* corundum (Al2O3), nitrogen-copper pair (N_O–Cu_i), charge +3, spin 3/2, about C1 symmetry, nucleus: Cu with 5 O at 1.91 to 1.98 Å, 1 N at 1.93 Å and 1 Al at 2.28 Å, part of the defect, 1.93 Å from the atom with the most spin: HSE06 Voronoi atomic spin population ρ 0.943 electrons, net s-electron spin within the atom's projector augmented-wave sphere -0.011 electrons, site-projected net spin of p character (PAW sphere) -0.014 electrons, d-orbital spin population in the atom's PAW sphere 0.965 electrons
* HfZrO4 (Pc), Y on Zr's site next to a vacancy of O, polar orthorhombic phase, Hf and Zr in alternate (001) planes, charge +2, spin 1/2, on the O site with 1 Hf and 2 Zr at a mean 2.11 Å, about C1 symmetry, nucleus: Y with 7 O at 2.18 to 2.79 Å, part of the defect, 2.35 Å from the atom with the most spin: DD-PBE0 on HSE06 geometries Voronoi atomic spin population ρ -0.001 electrons
* hexagonal La2O3 (P-3m1), Hf on La's site next to a vacancy of La, charge -3, spin 1/2, about C1 symmetry, nucleus: La with 7 O at 2.38 to 2.82 Å, with the most spin: HSE06 (remark: not fully relaxed; probably depends on the cell's size) Voronoi atomic spin population ρ 0.104 electrons, net s-electron spin within the atom's projector augmented-wave sphere 0.001 electrons, site-projected net spin of p character (PAW sphere) 0.004 electrons, d-orbital spin population in the atom's PAW sphere 0.041 electrons, f-electron spin density integrated over the atomic PAW sphere 0.010 electrons
* monoclinic HfO2 (P21/c), N on O's site next to S on O's site, charge 0, spin 1/2, on the O site with 4 Hf at a mean 2.20 Å and the O site with 3 Hf at a mean 2.08 Å, about C1 symmetry, nucleus: Hf with 5 O at 2.06 to 2.25 Å, 1 N at 2.18 Å and 1 S at 2.59 Å, 2.18 Å from the atom with the most spin: DD-PBE0 on HSE06 geometries (remark: this charge is never the stable one) Voronoi atomic spin population ρ 0.001 electrons
* anatase TiO2 (I4_1/amd), substitutional cobalt on the titanium site, charge +1, spin 1, about Cs symmetry, nucleus: Ti with 6 O at 1.93 to 1.97 Å, 3.72 Å from the atom with the most spin: PBEsol on HSE06 geometries (remark: a lower, rearranged state exists; another electronic state than HSE06's) Voronoi atomic spin population ρ 0.004 electrons
* Ge, substitutional cobalt impurity, at the measured lattice, charge 0, spin 1/2, about C3v symmetry, nucleus: Ge with 1 Co at 2.38 Å and 3 Ge at 2.44 to 2.47 Å, 2.38 Å from the atom with the most spin, mean of 3 alike: PBEsol on HSE06 geometries (remark: another electronic state than HSE06's; may be spin-contaminated) Voronoi atomic spin population ρ -0.009 electrons
* GaN, interstitial platinum atom, charge +1, spin 1/2, about C1 symmetry, nucleus: Ga with 4 N at 1.92 to 1.98 Å and 1 Pt at 2.65 Å, 2.65 Å from the atom with the most spin: r2SCAN on HSE06 geometries Voronoi atomic spin population ρ -0.001 electrons
* 4H-SiC, substitutional rhodium on the silicon site, 4H polytype, charge 0, spin 1/2, on the hexagonal site of Si, about Cs symmetry, nucleus: Rh with 4 C at 1.98 to 2.06 Å, part of the defect and with the most spin: PBEsol on HSE06 geometries Voronoi atomic spin population ρ 0.345 electrons